BEEF-vdW gives rhombohedral Mg2GaN (R-3m) a formation energy of -0.44 eV per atom.
MACE-MPA-0 (machine-learned potential) gives rhombohedral ZnAlPSe (R3m) a formation energy of -0.65 eV per atom.
vdW-DF predicts that tetragonal MgZn7Te8 (I-42m) (remark: doubtful: it includes the strain energy of another functional's geometry) has a formation energy of -0.44 eV per atom.
GGA-PBEsol predicts that orthorhombic Fe3Ga2Si4 (Cmcm) has a formation energy of -0.44 eV per atom.